Formula & Symmetry & System & Theory & Remark & net spin magnetisation per cell [μB] & Highest spin magnetic moment among all atomic sites [μB] \\
\hline
Na₄MgSi₂Se₆ & No. 5 & neutral selenium-on-sodium antisite (Se_Na) (site 1 of 4), supercell size: 26 atoms & PBEsol & doubtful: the moment doesn't fit the electron count, so bands are partly filled on this k-mesh & 0.834 & 0.330 \\
ordered Mg₀.₅Zn₀.₅Se & No. 122 & antimony atom occupying a magnesium lattice site (Sb_Mg), substituted fraction x = 1/8 & PBEsol & doubtful & 0.183 & 0.044 \\
La₂SiO₅ & No. 14 & bromine atom occupying an oxygen lattice site (Br_O) (site 4 of 5), substituted fraction x = 1/40 & r2SCAN & - & 1 & 0.198 \\
PoSbBr & No. 156 & tantalum atom occupying a polonium lattice site (Ta_Po), substituted fraction x = 1/9 & r2SCAN+rVV10 & - & 0.966 & 0.500 \\
wurtzite-stannite Cu₂HgSiS₄ & - & cobalt atom occupying a mercury lattice site (Co_Hg), substituted fraction x = 1/4 & r2SCAN & - & 3 & 2.360 \\
K4HClBr2 & P2/m & neutral Br vacancy (site 2 of 2), 32-atom cell & PBEsol & - & 1 & 0.018 \\
sillimanite (Al₂SiO₅) & - & arsenic atom occupying an oxygen lattice site (As_O) (next to 1 Si), substituted fraction x = 1/20 & r2SCAN+D3(BJ)-ATM & - & 1 & 0.345 \\
stannite Cu₂CdSnSe₄ & No. 121 & manganese atom occupying a copper lattice site (Mn_Cu), Mn doping level: 10% & r2SCAN & doubtful: the moment doesn't fit the electron count, so bands are partly filled on this k-mesh & 4.38 & 4.371 \\
MgTi₂O₅ & No. 15 & vanadium atom occupying a titanium lattice site, substituted fraction x = 1/12 & r2SCAN & - & 1 & 0.777 \\
Hf₄ZrS₅Se₅ & No. 156 & phosphorus atom occupying a selenium lattice site (P_Se) (site 4 of 5), substituted fraction x = 1/15 & r2SCAN+D3(BJ) & doubtful & 0.139 & 0.033 \\
Li₂CdSiS₄ & No. 82 & vanadium atom occupying a silicon lattice site, substituted fraction x = 1/4 & PBEsol & - & 1 & 0.847 \\
orthorhombic CuGeO₃ & - & magnesium atom occupying a copper lattice site (Mg_Cu), Mg doping level: 25% & rVV10 & not the ground state & 3 & 0.650 \\